DFT results

Task: estimate the r²SCAN result for Hf on Ga's site near the interface of amorphous HfO2 on amorphous InGa3Zn2O8 (2.8 Å into the amorphous InGa3Zn2O8 from interface 1, at a site bonded to 4 O) (remark: one site in one model; shallow levels aren't counted; includes a wider rearrangement of the stack).
Answer: Fermi-level-independent charge state in the band gap of amorphous InGa3Zn2O8 1 e